| Crystal | Space group | Functional | Result |
|---|---|---|---|
| V7Sn | I4/mmm | r2SCAN meta-GGA | orbital-resolved DOS at EF for V 3d (eV⁻¹ per V atom) 0.99; orbital-resolved DOS at EF for Sn 5s (eV⁻¹ per Sn atom) 0.020; orbital-resolved DOS at EF for Sn 5p (eV⁻¹ per Sn atom) 0.081 |
| Ba2PdCuBi2 | P-6m2, No. 187 | r2SCAN+rVV10 | orbital-resolved DOS at EF for Ba 5d (eV⁻¹ per Ba atom) 0.14; orbital-resolved DOS at EF for Pd 4d (eV⁻¹ per Pd atom) 0.23; orbital-resolved DOS at EF for Cu 3d (eV⁻¹ per Cu atom) 0.10; orbital-resolved DOS at EF for Bi 6s (eV⁻¹ per Bi atom) 0.011; orbital-resolved DOS at EF for Bi 6p (eV⁻¹ per Bi atom) 0.39 |
| Mg2Pt3Si5 | Cmc21 | r2SCAN meta-GGA | orbital-resolved DOS at EF for Pt 5d (eV⁻¹ per Pt atom) 0.13; orbital-resolved DOS at EF for Si 3p (eV⁻¹ per Si atom) 0.24 |
| Zr2Co3Sn2 | R3m, No. 160 | r2SCAN meta-GGA | orbital-resolved DOS at EF for Zr 4d (eV⁻¹ per Zr atom) 0.52; orbital-resolved DOS at EF for Co 3d (eV⁻¹ per Co atom) 0.80; orbital-resolved DOS at EF for Sn 5s (eV⁻¹ per Sn atom) 0.013; orbital-resolved DOS at EF for Sn 5p (eV⁻¹ per Sn atom) 0.29 |
| NiSiSb | P2_1/c, No. 14 | r2SCAN meta-GGA | orbital-resolved DOS at EF for Ni 3d (eV⁻¹ per Ni atom) 0.097; orbital-resolved DOS at EF for Si 3p (eV⁻¹ per Si atom) 0.085; orbital-resolved DOS at EF for Sb 5s (eV⁻¹ per Sb atom) 0.014; orbital-resolved DOS at EF for Sb 5p (eV⁻¹ per Sb atom) 0.10 |
| Nb3ZnC2 | P6_3/mmc, No. 194 | r2SCAN meta-GGA | orbital-resolved DOS at EF for Nb 4d (eV⁻¹ per Nb atom) 0.62; orbital-resolved DOS at EF for Zn 3d (eV⁻¹ per Zn atom) 0.024; orbital-resolved DOS at EF for C 2p (eV⁻¹ per C atom) 0.095 |
| PtZnAl4 | I41/amd | r2SCAN meta-GGA | orbital-resolved DOS at EF for Pt 5d (eV⁻¹ per Pt atom) 0.12; orbital-resolved DOS at EF for Zn 3d (eV⁻¹ per Zn atom) 0.012; orbital-resolved DOS at EF for Al 3p (eV⁻¹ per Al atom) 0.33 |
| PdPt2Zn | P2_1/m, No. 11 | r2SCAN meta-GGA | orbital-resolved DOS at EF for Pd 4d (eV⁻¹ per Pd atom) 0.64; orbital-resolved DOS at EF for Pt 5d (eV⁻¹ per Pt atom) 0.95; orbital-resolved DOS at EF for Zn 3d (eV⁻¹ per Zn atom) 0.013 |
| V2Mo8Al | C2/m | r2SCAN meta-GGA | orbital-resolved DOS at EF for V 3d (eV⁻¹ per V atom) 0.67; orbital-resolved DOS at EF for Mo 4d (eV⁻¹ per Mo atom) 0.61; orbital-resolved DOS at EF for Al 3p (eV⁻¹ per Al atom) 0.24 |
| Ca2Cu3Ga5 | P-4m2 | r2SCAN meta-GGA | orbital-resolved DOS at EF for Ca 3d (eV⁻¹ per Ca atom) 0.31; orbital-resolved DOS at EF for Cu 3d (eV⁻¹ per Cu atom) 0.086; orbital-resolved DOS at EF for Ga 4s (eV⁻¹ per Ga atom) 0.074; orbital-resolved DOS at EF for Ga 4p (eV⁻¹ per Ga atom) 0.32 |
| Hf5PdZn4 | P4/mmm, No. 123 | r2SCAN meta-GGA | orbital-resolved DOS at EF for Hf 5d (eV⁻¹ per Hf atom) 0.63; orbital-resolved DOS at EF for Pd 4d (eV⁻¹ per Pd atom) 0.36; orbital-resolved DOS at EF for Zn 3d (eV⁻¹ per Zn atom) 0.009 |
| WCo7 | Fm-3m | r2SCAN meta-GGA | orbital-resolved DOS at EF for W 5d (eV⁻¹ per W atom) 0.73; orbital-resolved DOS at EF for Co 3d (eV⁻¹ per Co atom) 0.87 |
| Sc5In2Bi | I4/mcm, No. 140 | r2SCAN meta-GGA | orbital-resolved DOS at EF for Sc 3d (eV⁻¹ per Sc atom) 0.91; orbital-resolved DOS at EF for In 5s (eV⁻¹ per In atom) 0.011; orbital-resolved DOS at EF for In 5p (eV⁻¹ per In atom) 0.19; orbital-resolved DOS at EF for Bi 6s (eV⁻¹ per Bi atom) 0.014; orbital-resolved DOS at EF for Bi 6p (eV⁻¹ per Bi atom) 0.047 |
| Cu2HgSnTeSe3 | Cm | r2SCAN+rVV10 | orbital-resolved DOS at EF for Cu 3d (eV⁻¹ per Cu atom) 0.023; orbital-resolved DOS at EF for Hg 5d (eV⁻¹ per Hg atom) 0.002; orbital-resolved DOS at EF for Sn 5s (eV⁻¹ per Sn atom) 0.002; orbital-resolved DOS at EF for Sn 5p (eV⁻¹ per Sn atom) 0.002; orbital-resolved DOS at EF for Te 5s (eV⁻¹ per Te atom) 0.00; orbital-resolved DOS at EF for Te 5p (eV⁻¹ per Te atom) 0.025 |
| FrPd2Sb | Pmmn, No. 59 | r2SCAN+rVV10 | orbital-resolved DOS at EF for Pd 4d (eV⁻¹ per Pd atom) 0.32; orbital-resolved DOS at EF for Sb 5s (eV⁻¹ per Sb atom) 0.037; orbital-resolved DOS at EF for Sb 5p (eV⁻¹ per Sb atom) 0.77 |
| TiRuPt | Amm2 | r2SCAN meta-GGA | orbital-resolved DOS at EF for Ti 3d (eV⁻¹ per Ti atom) 0.55; orbital-resolved DOS at EF for Ru 4d (eV⁻¹ per Ru atom) 0.94; orbital-resolved DOS at EF for Pt 5d (eV⁻¹ per Pt atom) 0.34 |